First-principles data

PBEsol+U+V (U and V by linear response) predicts that Y2Ni2O7 (No. 227) (element: Ni) has a maximum local magnetic moment (PBEsol+U+V) of 0.00 μ_B.